| formula | space group | system | functional | electron affinity χ [eV] | experimental value |
|---|---|---|---|---|---|
| β-Si₃N₄ (0001) | - | 5.8 Å film | HSE06 | 3.4 | Si3N4 (amorphous): electron affinity = 2.1 eV |
| Li₃Cl₂I (110) | No. 139 | 5.5 Å film | PBEsol | 1.6 | - |
| chalcopyrite CuGaSe₂ (110) | - | 11.9 Å film | WC | 4.2 | CuGaSe2 (I-42d): electron affinity = 4 eV |
| InAlO₃ (10-10) | No. 194 | 11.3 Å film | PBEsol | 4.3 | - |
| Ga₂AsI | No. 8 | free-standing 2D crystal, 1 layer | rVV10 | 4.8 | - |
| Ge3SSeTe | P3m1 | (11-20) surface, 5.9 Å film | PBEsol | 4.3 | - |
| ZrSnS₄ | No. 10 | free-standing 2D crystal, 2 layers | LDA | 6.7 | - |
| In2SeS | Cm | sheet, 2 layers | HSE06@PBE | 4.4 | - |